DFT results

hybrid DFT (HSE06) predicts that GaSiTe3 [P-31m] has a computed monolayer band gap of 1.10 eV.
hybrid DFT (HSE06) gives YBrF2 [R-3m] a computed monolayer band gap of 6.27 eV.
hybrid DFT (HSE06) predicts that PtPS [Pbcn] has a computed monolayer band gap of 2.79 eV.
r2SCAN+rVV10 predicts that Ga2Se5 [C2/m] has a computed monolayer band gap of 1.74 eV and a computed smallest direct gap of the isolated layer of 1.89 eV.